crystal	symmetry	system	method	remark	result
ZnO (P63mc) with Ga on 2.08% of the Zn sites (8.8×10²⁰ cm⁻³)	-	periodic array of neutral dopants, at the undoped r2SCAN lattice, no spin-orbit coupling	HSE06 on r²SCAN geometries	this method missed its lab check	calculated dopant-induced band-gap change ΔEg between host-derived band edges -0.129 eV
amorphous In-Ga-Zn oxide (In:Ga:Zn = 5:1:3)	-	O atom (neighbours Zn at 1.97 Å (which has 4 O), In at 2.13 Å (5 O), In at 2.22 Å (4 O), In at 2.35 Å (6 O); 2.66 Å from the defect) at an O vacancy (charge 0; the missing O was bonded to 3 In and 1 Ga; nearest metals In at 2.0 Å, In at 2.1 Å, In at 2.3 Å, Ga at 2.6 Å and In at 3.5 Å)	r2SCAN meta-GGA	not checked against measurements; a learned potential made the glass; it may ionize in a larger cell; with the core hole its sign may differ	initial-state O 1s core-level shift (CLS) from the mean O binding energy in the defect-free film 0.17 eV; initial-state O 1s core-level binding energy shift relative to the same atom in the defect-free structure 0.33 eV
the gas-phase reaction [AlMe2(OH)]2 → 2 AlMe2(OH)	-	-	ωB97M(2)//PBE0-D3(BJ)	not checked against measurements	reaction enthalpy for dissociation at 298 K 226.4 kJ/mol
HF on hydroxylated β-phase Ga2O3(010), 5.8 terminal and 5.8 bridging OH per nm²	-	coverage 0.73 per nm², reacted: split into F (on Ga) and OH2 (with OH from the surface, unbound), 1 F-H bond opened	HSE06-D3//r²SCAN+rVV10	not checked against measurements; other products may be lower	reactive adsorption energy relative to the gas-phase molecule (negative = exothermic) -1.06 eV
ClF3 on Si(100)-(2×1) where every dimer carries one NH2 on one atom and one H on the other, the NH2 always on the same side of the row	-	0.85 intact molecules per nm²	r²SCAN+rVV10	at best metastable, as a reacted form is lower in r2SCAN+rVV10	shortest Cl_ads–N_surf bond distance 2.05 Å; minimum H-bond length, surface N-H···F (H···acceptor distance) 2.01 Å; largest change in d(Cl–F) from the free to the adsorbed molecule 0.176 Å
N(CH3)3 adsorbed on the Pt(111) surface	-	-	rev-vdW-DF2	-	smallest bond length between N of the adsorbate and Pt of the surface 2.22 Å; d_C–N of the adsorbed species 1.49 Å
RhH(PF3)4* dissociation into RhH(PF3)3* and PF3* on P-precovered Rh(111) (5.1 P/nm²)	-	cell cross-section 1.57 nm^2	harmonic transition-state theory on RPBE//rev-vdW-DF2	-	log10 of the reaction probability per gas-surface collision at 300 °C -17.9
α-aluminium oxide	R-3c	interstitial H atom, q = -1, defect density 1×10²⁰ cm⁻³, without phonon-carrier scattering	PBEsol (partly with r²SCAN force constants) + T-matrix and Boltzmann transport	the same calculation in r2SCAN missed its lab check on dopants that give free carriers; the defect's scattering is probably a little low	lattice thermal conductivity perpendicular to the c axis at 300 K 31.6 W/(m K); κL ∥ c at 300 K 32.3 W/(m K)